DFT results

Task: estimate the DFT (r2SCAN) result for tetragonal Mg7FeO8 (P4/mmm).
Answer: density of states within about 0.4 eV of the Fermi energy 0.141 states/eV per atom, spin polarisation near the Fermi level -99.91 % and highest spin magnetic moment among all atomic sites 3.627 μ_B

Q: What does PET-MAD-S 1.6 (machine-learned potential) give for tetragonal CaSnTe2 (P4/mmm)?
A: The B0 is 42 GPa.

Task: estimate the TM result for Ge4S3Te (C2/m) (remark: doubtful: it includes the strain energy of another functional's geometry).
Answer: ΔEf -0.2 eV/atom

Q: What does GFN1-xTB (tight binding) give for rhombohedral Al6SbAs5 (R3)?
A: The B0 is 66 GPa.

Q: What does rev-vdW-DF2 give for tetragonal GeSn2Zn3O6 (P4mm) (at 1 gigapascals)?
A: The effective mass of electrons is 0.72 mₑ.

Task: estimate the DFT (PBEsol) result for tetragonal LiSc2CSn (P4/mmm).
Answer: ΔEf -0.5 eV/atom

Q: What does HSE03 give for cubic CsKUBr6 (F-43m) (ε_biax = +0.5% in the (111) plane)?
A: The net magnetization is 0.2 Bohr magnetons per atom.

Q: What does DFT-LDA give for monoclinic CoMnVS4 (Cm) (collinear up-up-down state)?
A: The net magnetization is 0.0 Bohr magnetons per atom.

Q: What does r2SCAN+rVV10 give for CsInBiH (P3m1)?
A: The cell volume per atom is 33 Å3/atom.

Task: estimate the OFR2 result for orthorhombic HfIrCu (Cmcm).
Answer: cell volume per atom 16 Å3/atom

Task: estimate the DFT (PBEsol) result for CsZn4Bi2As (P4/mmm).
Answer: cell volume per atom 26 Å3/atom

Q: What does PET-MAD-S 1.6 (machine-learned potential) give for rhombohedral Al13P2 (R-3m)?
A: The cell volume per atom is 24 Å3/atom.

Task: estimate the DFT (PBEsol) result for orthorhombic In4P2NSb (Pmm2) (remark: without LO-TO splitting).
Answer: top zone-centre optical mode 479 1/cm

Task: estimate the DFT (r2SCAN) result for hexagonal YNiIn (P63/mmc).
Answer: density of states within about 0.2 eV of the Fermi energy 0.617 states/eV per atom and E − E(P-62m) 95.69 meV/atom

Q: What does N12-SX give for tetragonal PbSnTe2 (P4/mmm) (ε_biax = -0.75% in the (001) plane)?
A: The theoretical direct gap Eg,dir is 0.340 eV.

Q: What does DFT (PBEsol) give for orthorhombic BaAg2ZnSi (Imm2)?
A: The density of states within about 0.2 eV of the Fermi energy is 0.347 states/eV per atom.

Task: estimate the SevenNet-l3i5 (machine-learned potential) result for trigonal YGeTaO6 (P312).
Answer: ΔEf -2.7 eV/atom

Task: estimate the DFT (r2SCAN) result for VWO4 (Pmn21) (remark: doubtful).
Answer: cell volume per atom 11 Å3/atom

Task: estimate the BEEF-vdW result for Sr2RuCuZn6 (C2/m) (+1% biaxial strain in the (001) plane).
Answer: density of states within about 0.2 eV of the Fermi energy 0.443 states/eV per atom, strain energy 0.711 meV/atom and average in-plane stress (tensile positive) 0.475 GPa

Q: What does DFT (PBEsol) give for defect chalcopyrite HgIn2Te4 (I-4)?
A: The lattice constant a is 6.236 Å, the unit-cell parameter c is 12.40 Å, the crystal density is 6.476 g/cm³ and the average distance from each atom to its closest neighbor is 2.812 Å.
When it is measured, a = 6.186, c = 12.37 Å (defect chalcopyrite, 298 K, structure assignment marked uncertain) and the density is 6.3 g/cm³ (defect chalcopyrite (uncertain)).

Task: estimate the DFT (PBEsol) result for tetragonal TaCo4Ge6 (I-42m) (cell parameters taken from HfCo4Ge6).
Answer: theoretical Eg 0.0 eV

Q: What does DFT (PBEsol) give for monoclinic MnTiVO4 (Cm) (ε_biax = +0.8% in the (010) plane)?
A: The cell volume per atom is 10 Å3/atom.

Q: What does DFT (r2SCAN) give for tetragonal CsRbLi2Te2 (P4mm)?
A: The elastic tensor component C13 is 11.58 GPa, the elastic tensor component C33 is 25.31 GPa, the elastic tensor component C44 is 6.23 GPa, the VRH Poisson's ratio is 0.271, the polycrystalline longitudinal elastic wave velocity vl is 2.769 km/s and the polycrystalline shear wave velocity is 1.551 km/s.

Task: estimate the MACE-MPA-0 (machine-learned potential) result for trigonal Cd5PbS5Te (P3m1) (remark: without LO-TO splitting).
Answer: top zone-centre optical mode 270 1/cm